r²SCAN+rVV10 gives potassium trifluoroberyllate [Pnma] an atomic volume of 13.9 Å^3/atom.
r²SCAN gives Sc3MgO [Pm-3m] a ρ of 3.24 g cm⁻³, a decomposition energy ΔEd (compound minus competing phases) of -23 meV/atom, an energy of cohesion of 4.65 eV atom⁻¹ and an electronic density of states at the Fermi level N(EF) of 0.52 per eV per atom.
r²SCAN gives columbium carbide [P6_3/mmc] a decomposition energy ΔEd (compound minus competing phases) of 113 meV/atom and an electronic density of states at the Fermi level N(EF) of 0.38 per eV per atom.
HSE06 gives orthorhombic CsPbCl3 [Pnma] a theoretical smallest direct gap of 3.13 eV and a theoretical Eg^SOC of 1.96 eV.
r²SCAN gives Li2Cd3SiAs4 [I-42m] a ρ of 5.07 g cm⁻³, a decomposition energy ΔEd (compound minus competing phases) of 17 meV/atom and an energy of cohesion of 2.67 eV atom⁻¹.
optB88-vdW predicts that Sr3AsP [R-3] has a ρ of 3.44 g cm⁻³.
HSE06 predicts that Mg3TiCO3 [P4/mmm] has a theoretical electronic band gap of 0.00 eV.
r²SCAN+rVV10 predicts that Al4SiS4 [I-4] has a ρ of 2.25 g cm⁻³, a decomposition energy ΔEd (compound minus competing phases) of 14 meV/atom and an energy of cohesion of 4.49 eV atom⁻¹.